Simulation summary

Q: What does HISS give for a three-Ga-backed As dangling-bond trap near the HfO₂-on-GaAs(110) interface (1.2 Å into the GaAs from interface 2, the lower (110) face of GaAs against HfO2, total charge 0, reaction: As• + H2O → As-OH + H) (remark: one path at one site in one model; the released atom ends up bonded, not free; an end point may not be fully relaxed; more than one step, with one saddle converged; the path dips below its start; not checked against measurements)?
A: The Ea,fwd is 2.25 eV.

Task: estimate the DFT-r2SCAN result for a Va_{Hf}-Hᵢ pair in o-hafnium(IV) oxide (#29) (charge -1, C1 symmetry, local vibrational mode: the 2nd highest of 3, a bend or wag of H across its bond to O).
Answer: harmonic wavenumber shift Δν for ¹⁸O-for-¹⁶O substitution at one oxygen atom 0.98 Å from the defect's hydrogen -3.7 cm^-1

Q: What does ωB97X-D3(BJ) give for gaseous Te(OH)(OtBu)⁻ (doublet, anion of: (tert-butoxo)(hydroxo)tellurium)?
A: The zero-point vibrational energy is 3.727 eV.

Task: estimate the DFT-r2SCAN result for a Na_{Zn}-Va_{O} pair in zincite (zinc monoxide) (charge +1, C1 but nearly Cs symmetry, atom: the defect's Na, with 3 O as neighbours).
Answer: largest eigenvalue of the on-site force-constant matrix (all other atoms held fixed) 6.86 eV/Å², self-force constant along the middle principal axis with the rest of the lattice frozen 5.87 eV/Å² and smallest eigenvalue of the on-site force-constant matrix with all other atoms held fixed 2.91 eV/Å²

Q: What does PBEsol ΔSCF on r2SCAN+rVV10 geometries give for a surface Ta atom (bonded to 5 N, and to Cl of the adsorbate; 0.6 Å below the adsorbate-free surface's top heavy atom; one of 2 alike) beside intact adsorbed BCl3 on bare, distorted (100) surface of cubic TaN (coverage = 0.65/nm2) (remark: its lab check passed, but had no case like this; the thin slab distorts; the surface is metastable, as it has a lower form; the slab is probably too thin, so it may be 0.4 eV off; its calibration, in a metal, may not carry over; a bond of the surface opens)?
A: The EB(Ta 4f7/2) (EF = 0, calibrated to one experimental line) is 23.71 eV.

Q: What does DFT-r2SCAN give for Si_Ga at the Sb core of the 30° Shockley partial dislocation in GaSb (gallium(III) antimonide) (#216) (Burgers vector 1/6⟨112⟩, line along ⟨110⟩, glide plane (111), core structure: glide set, with its core atoms paired along the line, one defect per 17.3 Å of line) (remark: not checked against measurements; includes the potential of a charged line, which depends on the cell)?
A: The (+1/-1) transition level above the bulk valence band maximum for the defect at the dislocation core is 0.27 eV.

Task: estimate the PBEsol ΔSCF on r2SCAN+rVV10 geometries result for a Cl atom (bonded to In, and to Cu of the surface; one of 3 alike) of intact adsorbed InCl3 on bare Cu(111) (coverage 1.14 per nm²) (remark: not checked against measurements; at best metastable, as a reacted form is lower).
Answer: ΔBE(Cl 2p3/2) vs. Cl bonded to In in InCl₃(g) (adsorbate-free surface work function Φ added) -3.19 eV

Task: estimate the r2SCAN with HSE06 band edges result for the Ca_{Zr} defect in HfZrO₄ (hafnium zirconate) (#2) (alloy with ordered site occupancies) (remark: a further charge may be stable).
Answer: most positive thermodynamically stable charge state 0.00 e and q_min (lowest stable charge state) -2 e

Task: estimate the HSE06 ΔSCF on r2SCAN geometries result for a hydroxyl's O at interstitial H (charge +1) in a-InGaZnO (In:Ga:Zn = 10:1:1) (remark: a learned potential made the glass; some sites aren't minima in HSE06; some sites include a lasting rearrangement of the glass).
Answer: 1σ width of the O 1s core-level shift (CLS) distribution for 28 sites 0.40 eV

Q: What does ωB97X-D3(BJ) give for the protolysis reaction RhCl(PF₃)₂(g) + (CH₃)₃CNH₂(g) → Rh((CH₃)₃CNH)(PF₃)₂(g) + HCl(g)?
A: The Rh–Cl interatomic distance for the bond that reacts in the first reactant is 2.26 Å, the Mayer bond index for the Rh-Cl bond that reacts in the first reactant is 0.86, the Hirshfeld charge of Rh in the first reactant is 0.13 e, the bond distance d(H–N) (reactant 2, reacting bond) is 1.02 Å and the Mayer bond order (MBO) of the reactive H–N bond in the second reactant is 0.99.

Q: What does r2SCAN on HSE06 geometries give for the Pd_{C} defect in C (carbon) (#227) (charge -2, spin 1, about C3v symmetry, nucleus: C with 4 C at 1.49 to 1.57 Å, 2.56 Å from the atom with the most spin, mean of 6 alike)?
A: The atomic spin population (Voronoi partitioning) is 0.007 electrons.

Task: estimate the r2SCAN on HSE06 geometries result for a La_{Al}-Va_{O} pair in α-aluminum(III) oxide (charge +1, spin 1/2, about C1 symmetry, nucleus: Al with 5 O at 1.78 to 2.00 Å, 2.94 Å from the atom with the most spin).
Answer: atomic spin population (Voronoi partitioning) 0.156 electrons

Q: What does DFT-HSE06 give for Si dangling bond with two Si and one O back bonds near the interface of Si(001) with a HfO₂/SiO₂ stack (0.5 Å into the Si from interface 4, the lower (001) face of Si against SiO2, total charge 0, reaction: Si• + H2 → Si-H + H) (remark: one path at one site in one model; this method missed its lab check)?
A: The E(separated products) − E(separated reactants) is 0.89 eV.

Q: What does r2SCAN+rVV10 give for a C atom (in a molecule with no bond to the surface; bonded to 2 H, N and C) of intact adsorbed (3-aminopropyl)triethoxysilane on α-cristobalite SiO2(101) with 2.4 OSiMe3 and 2.4 OH per nm² (coverage 0.61 per nm²) (remark: one of several forms of this termination)?
A: The r(C-H) is 1.09 Å, the r(C-N) is 1.46 Å, the bond length d(C-C) is 1.52 Å and the perpendicular height above the outermost heavy atom of the adsorbate-free substrate is -0.9 Å.

Task: estimate the PBEsol on r2SCAN geometries result for the Ag_{Ni} defect in Ni₂Si (dinickel silicide) (#62) (lowest-energy inequivalent site) (remark: not checked against measurements).
Answer: solution energy of Ag relative to bulk Ag and bulk Ni 1.95 eV

Task: estimate the PBEsol ΔSCF on HSE06 geometries result for an O atom (bonded to 1 Si at 1.60 Å and 1 Sb at 2.01 Å with an angle of 112°; bonded to the added Sb; 2.9 Å into the amorphous SiO2 from the interface at the Si face (0001) of 4H-SiC) at a Si dangling bond (backed by three O) with Sb in place of the Si (charge 0; 4.8 Å into the amorphous SiO2 from the interface at the Si face (0001) of 4H-SiC) in a stack of SiO₂ on the polar planes of SiC (4H polytype) (remark: atoms' shifts narrowly missed their lab check; one small model of the interface).
Answer: ΔBE (O 1s, same atom, with defect minus without) -0.95 eV, initial-state component of the O 1s CLS vs. the same atom in the defect-free cell -0.36 eV and final-state (screening) contribution to the O 1s binding energy shift relative to the same atom in the defect-free structure -0.59 eV

Q: What does G0W0@ωB97X-D3(BJ)//ωB97X-D3(BJ) give for gaseous GaCl2(OtBu) (name: (tert-butoxo)dichlorogallium) (remark: not checked against measurements)?
A: The ionisation energy of occupied level 20, counted from the highest, degenerate levels grouped is 27.8 eV and the ionisation energy of occupied level 21, counted from the highest, degenerate levels grouped is 30.9 eV.

Q: What does optB88-vdW//rev-vdW-DF2 give for CH₂(ads) → CH(ads) + H(ads) on RuAl(110) with mixed Al/Ru termination (remark: not checked against measurements)?
A: The ΔrE for separately adsorbed species is -0.60 eV.

Q: What does r2SCAN-D4/SMD//B3LYP-D4 with no outer waters give for the aqueous conversion of [Au(C2HO4)(H2O)3]²⁺ (square planar, singlet, ligand bound by 1 carboxyl O, protonated at carboxyl O) to [Au(C2H2O4)(OH)(H2O)2]²⁺ (square planar, singlet, ligand bound by 1 carboxyl O, protonated at carboxyl O ×2) (balanced by liquid water; ligand, in any protonation state: oxalate) (remark: not checked against measurements)?
A: The ΔG°(25 °C) is 9.1 kJ/mol.

Q: What does r2SCAN+rVV10 give for anatase-type TiO₂ containing 1 interstitial H and 1 Ti-site Gd for every 16 formula units (lowest in energy of the configurations tested, no applied stress, space group Pm) (remark: not checked against measurements)?
A: The avg. bond distance for Ti is 1.944 Å, the shortest Ti bond length is 1.809 Å, the ECN of Ti is 5.8, the maximum deviation of titanium from its ideal crystallographic position is 0.19 Å, the avg. bond distance for Gd is 2.205 Å and the shortest Gd bond length is 2.141 Å.

Q: What does DFT-r2SCAN give for Sr:Hf₀.₅Zr₀.₅O₂ in the antipolar Pbca phase, 3.12 cation% Sr, with compensating V_O on 1.56% of O sites (on a (001) polar-phase template at +2% epitaxial strain, in its own energetically favored orientation, one Zr₁₆Hf₁₅SrO₆₃ quasirandom configuration) (remark: not checked against measurements)?
A: The smallest pseudocubic lattice constant is 4.966 Å, the median of the three pseudocubic lattice parameters is 5.158 Å and the long-axis lattice parameter of the pseudocubic cell is 5.383 Å.

Q: What does DFT-r2SCAN give for a B_{Mg}-F_{O} pair in periclase (magnesium monoxide) (charge 0, Cs symmetry, atom: the defect's F, with 3 Mg as neighbours)?
A: The largest eigenvalue of the on-site force-constant matrix (all other atoms held fixed) is 17.3 eV/Å², the self-force constant along the middle principal axis with the rest of the lattice frozen is 7.76 eV/Å² and the smallest eigenvalue of the on-site force-constant matrix with all other atoms held fixed is 7.10 eV/Å².

Q: What does DFT-r2SCAN give for Li interstitial at an a-type TED in SiC (carborundum) (#186) (4H, Burgers vector b = 1/3⟨11-20⟩, dislocation line ∥ [0001], (11̄00) glide plane, most stable core found, one defect every 10.1 Å along the dislocation) (remark: this method missed its lab check in Si; the clean core has a lower form, which was corrected for; may not be converged with the cell's size; a better reconstructed core would probably bind less)?
A: The binding energy to the dislocation (positive = attractive) at a Fermi level 0.69 eV above the VBM is 2.32 eV and the binding energy to the dislocation (positive = attractive) at a Fermi level 1.38 eV above the VBM is 3.16 eV.

Task: estimate the r2SCAN+rVV10 result for the TiN/o-Hf₀.₅Zr₀.₅O₂/TiN stack in short circuit ((001)-oriented Pca2_1 film, Ti-terminated (111) electrodes) (8 cation planes thick, ordered alloy, rock-salt TiN strained to fit the film, abrupt single-domain model, polarization counted from cubic fluorite, with Sc in place of all the outermost cations and 1/2 O removed for each outermost cation at its top interface, polarized toward the top interface, at the interface that the polarization points toward) (remark: not checked against measurements; the film became distorted at an interface; the film reconstructed here).
Answer: interfacial O–Ti contact density (O in the film, Ti in the electrode) 11.4 per nm², length of the shortest contact between oxygen in the film and titanium in the electrode 2.07 Å, average O(film)–Ti(electrode) contact distance 2.14 Å, interfacial Sc–Ti contact density (Sc in the film, Ti in the electrode) 26.5 per nm², length of the shortest contact between scandium in the film and titanium in the electrode 2.95 Å and average Sc(film)–Ti(electrode) contact distance 3.37 Å

Task: estimate the transition-state theory with Eckart tunneling on ωB97M-V//ωB97X-D3(BJ) result for the gas-phase protolysis Cu(acac)2 + HN(CH3)2 → Cu(N(CH3)2)(acac) + Hacac (Hacac: acetylacetone (enol), acac: acetylacetonate) (remark: this method missed its lab check on rates).
Answer: base-10 logarithm of the high-pressure-limit probability of reaction per collision at 100 °C -14.9, base-10 logarithm of the high-pressure-limit probability of reaction per collision at 200 °C -12.8, base-10 logarithm of the high-pressure-limit probability of reaction per collision at 300 °C -11.3 and base-10 logarithm of the high-pressure-limit probability of reaction per collision at 400 °C -10.3

Q: What does r2SCAN on r2SCAN+rVV10 geometries give for one Ar atom in amorphous MgAl₂O₄ network (at one cell's bottleneck, in a ring of 3 Al, 3 Mg and 6 O atoms, centred 1.5 Å from the nearest atom of the undisturbed glass, closest contact Ar to Mg 2.57 Å) (remark: not checked against measurements; a learned potential made the glass; bonds of the glass change)?
A: The energy barrier for permeation from the gas phase to the highest saddle point on the most favourable path through the glass is 4.41 eV and the activation energy for diffusion, from the most stable site to the top of the easiest path through the glass is 2.74 eV.

Task: estimate the RPBE//rev-vdW-DF2 result for the dissociation of adsorbed CH₃CH₂I into CH₂CH₂I* and H* on Ru(0001) bearing 1.3 1,5-cyclooctadiene per nm² (1.59 nm² cell, cod: 1,5-cyclooctadiene) (remark: the saddle is mainly another motion than the bond's breaking; a reactant or product has no intact minimum; further bonds break past the saddle).
Answer: energy barrier for the surface reaction from the adsorbed initial state 0.14 eV

Q: What does HSE06 on r2SCAN geometries give for MgZnO₂ (Pmc2₁) with 12.5% Si substitution for Mg (2.6×10²¹ cm⁻³) (non-SOC calculation, ordered alloy host at its undoped r2SCAN lattice constants, periodic neutral impurity array) (remark: not checked against measurements)?
A: The EV(doped) − EV(undoped) with the host cores aligned is -0.201 eV, the valence-band-edge spectral weight after doping is 80 %, the Si character at the top of the valence band is 0.2 %, the energy shift of the bottom of the conduction band on doping, with the cores of the host atoms lined up is -0.741 eV, the Bloch character retained by the conduction band edge is 94 % and the Si contribution to the conduction band minimum is 2.3 %.

Q: What does DFT-HSE06 give for F on O's site next to P on Si's site in Si2N2O (Cmc21) (in its lowest form at each charge) (remark: the supercell may bias an open shell's anisotropy; not checked against measurements)?
A: The defect level E(+1/0) − Ev, hydrostatic strain with ΔV/V₀ = -1.5% is 2.298 eV, the defect level E(+1/0) − Ev, hydrostatic strain with ΔV/V₀ = +1.5% is 2.164 eV, the ε(+1/0) − E_VBM at -2% biaxial (001) strain is 2.446 eV, the ε(+1/0) − E_VBM at +2% biaxial (001) strain is 2.123 eV, the CTL (+1/0) referenced to the valence band edge at -1% strain, uniaxial loading along [100] is 2.248 eV and the CTL (+1/0) referenced to the valence band edge at +1% strain, uniaxial loading along [100] is 2.197 eV.

Q: What does r2SCAN on r2SCAN+rVV10 geometries give for the reaction Ge-Se + HF → Ge-F + H-Se of one molecule with one Ge-Se bond in amorphous GeSe₂ network (one scissile bond of 2.44 Å selected for a low-lying transition state, with 2 Se around the target Ge and 2 Ge around the leaving Se, whose other bond is at 94° to it) (remark: not checked against measurements; a learned potential made the glass)?
A: The insertion energy of the intact molecule from the gas phase to a site beside the bond in the empty glass is -0.28 eV.

Task: estimate the DFT-PBEsol result for Ru at the coincidence interface of Ir(111) with N-terminated TiN(111) (one solute atom per 1.02 nm², matched at 16:13 surface cells, rotated by 13.9°, TiN strained by 0.8% and 0.8%) (remark: the same calculation in r2SCAN missed its lab check; an idealized interface, with no sites tried inside the TiN).
Answer: Δ(2γ_int) per solute atom in the Rice-Wang model, solute on the Ir fracture surface (negative = embrittling) -0.84 eV

Q: What does r2SCAN+rVV10 give for vacancy-compensated Er-doped Pca2₁ HfO₂, Er on 6.25% of cation sites and vacancies on 1.56% of O sites (ε = +2% (biaxial), (111) film, Hf₃₀Er₂O₆₃ SQS supercell, uniform P reversal, oxygen moving across the cation planes via a Pbcm structure)?
A: The average anion displacement during polarization switching, measured against the cations is 0.753 Å and the average effective charge carried by an anion during switching is -2.03 e.